Computed values

[HSE06] RbKSn2Bi2 (P3m1): crystallographic density D_x = 5.38 g/cc, decomposition energy (negative if stable) = 0 meV per atom
[HSE06] MgGe2F6 (P21/c, No. 14): calculated minimum direct energy gap = 6.04 eV
[r²SCAN+rVV10] cesium indium chloride CsInCl2 (R-3m, No. 166): net magnetization = 0.00 Bohr magnetons per atom
[r2SCAN] Ti3IrN (Pm-3m): crystallographic density D_x = 8.64 g/cc, decomposition energy (negative if stable) = 48 meV per atom, cohesive energy = 6.41 eV/atom, Fermi-level density of states = 0.59 per eV per atom
[r²SCAN+rVV10] lead bromoiodide (PbIBr) (Pnma, No. 62): crystallographic density D_x = 7.00 g/cc, cohesive energy = 2.90 eV/atom
[r2SCAN] cerium cobalt silicide CeCoSi2 (Cmcm, No. 63): calculated electronic band gap = 0.00 eV
[r²SCAN+rVV10] silver scandium vanadium selenide AgScVSe4 (Imma, No. 74): crystallographic density D_x = 5.38 g/cc, decomposition energy (negative if stable) = 65 meV per atom, cohesive energy = 4.34 eV/atom, Fermi-level density of states = 0.38 per eV per atom
[r²SCAN+rVV10] CsPdCl3 (Ibam): bulk modulus B = 17 GPa
[PBE] intermetallic Sm3Mg3Ag2In (P-62m, No. 189): elastic shear modulus = 17 GPa, elastic modulus = 46 GPa
[LDA] SiPN3 (Cc, No. 9): calculated minimum direct energy gap = 4.35 eV
[r²SCAN+U] calcium iron fluoride CaFeF6 (P21, No. 4) (remark: the magnetic order is undecided): largest atomic magnetic moment = 3.27 μB, spontaneous magnetization = 0.45 T, energy by which FM order is favored over the best competing order = 0.0 meV per magnetic atom
[r2SCAN] YFe4B4 (P42/nmc): calculated electronic band gap = 0.00 eV
[PBE] TlAgSe (P-62m): formation enthalpy = -0.17 eV/atom [observed: TlAgSe (phase not stated): formation enthalpy -74.3 kJ/mol (298 K, EMF)]
[r2SCAN] YPt2 (Cmcm), no spin: formation enthalpy = -1.22 eV/atom
[a learned potential, harmonic, on a structure that the potential relaxed and DFT didn't] cesium indium tin telluride CsInSn2Te6 (P1, No. 1), element: Cs: wavenumber of the lowest-lying q = 0 optical phonon computed with an ML potential (negative for an unstable mode) = 32 1/cm, ω_max(Γ) (MLIP, no LO-TO splitting) = 202 1/cm, minimum phonon frequency over cell-doubling q-points with a machine-learned interatomic potential (negative values denote imaginary frequencies) = 19 1/cm, largest imaginary phonon frequency from a machine-learning potential (given as negative, 0 if none) = 0 1/cm, highest phonon frequency from a machine-learned interatomic potential = 208 1/cm, average vibrational frequency calculated with a machine-learned force field = 98 1/cm
[HSE06] Ba3(O2)F4 (C2/m): calculated minimum direct energy gap = 5.24 eV
[r2SCAN] ytterbium magnesium sulfide YbMgS2 (R-3m, No. 166): formation enthalpy = -2.01 eV/atom
[HSE06] triclinic iron orthovanadate: formation enthalpy = -2.14 eV/atom [observed: formation enthalpy -277.72 kcal/mol (298 K)]
[r²SCAN with spin-orbit coupling in second variation] rubidium thallium iron fluoride Rb2TlFeF6 (Fm-3m, No. 225): orbital magnetic moment of the most magnetic atom (r2SCAN) = 0.010 μB
[HSEsol] WZ aluminium arsenide: net magnetization = 0.00 Bohr magnetons per atom
[HSE06] TlAuBr2Cl2 (C2/c, No. 15): calculated electronic band gap = 2.38 eV
[r2SCAN] rhenium indium phosphide Re8In2P (P4/mmm, No. 123): net magnetization = 0.00 Bohr magnetons per atom
[r2SCAN] intermetallic LaFeNi2 (C2/m, No. 12): net magnetization = 0.71 Bohr magnetons per atom
[a learned potential, on a structure that the potential relaxed and DFT didn't] RbNaFePO5 (P21/m, No. 11): volume of the MLFF-optimized structure without DFT optimization = 16.20 Å³/atom, MLFF formation energy E_form of the MLFF-optimised structure without DFT re-optimisation = -2.287 eV/atom, ML-potential decomposition energy (negative if stable, structure relaxed by the potential and not by DFT) = 28 meV per atom
[GW (G0W0@r²SCAN)] matlockite-type bismuth(III) oxyiodide, start: r²SCAN: calculated electronic band gap = 2.76 eV [observed: band gap 1.78 eV (p-type)]
[r²SCAN+D4] NbI3Br (Cm): net magnetization = 0.00 Bohr magnetons per atom
[r²SCANh] CuPt-ordered GaAlAs2: mean atomic volume = 22.7 Å³/atom
[PBEsol] Rb2PdO2 (Immm): net magnetization = 0.00 Bohr magnetons per atom
[r²SCAN+rVV10] OsOF3 (I4/m, No. 87): largest atomic magnetic moment = 0.95 μB, spontaneous magnetization = 0.00 T, energy by which FM order is favored over the best competing order = -197 meV per magnetic atom
[r²SCAN+U] lithium iron oxide Li5Fe4O9 (P1, No. 1): net magnetization = 0.00 Bohr magnetons per atom
[PBEsol, harmonic] protactinium platinum germanide PaPtGe (P3m1, No. 156): minimum PBEsol ω_opt at Γ (< 0 if imaginary) = 80 1/cm, highest Γ-point phonon frequency without LO-TO splitting (PBEsol) = 243 1/cm, lowest phonon frequency at cell-doubling q-points (PBEsol, negative if imaginary) = -32 1/cm, most negative imaginary-mode wavenumber calculated with the PBEsol functional (0 if none) = -32 1/cm, upper edge of the PBEsol phonon spectrum = 259 1/cm
[HSE06+D3] palladium platinum iodide PdPtI4 (R32, No. 155): formation enthalpy = -0.13 eV/atom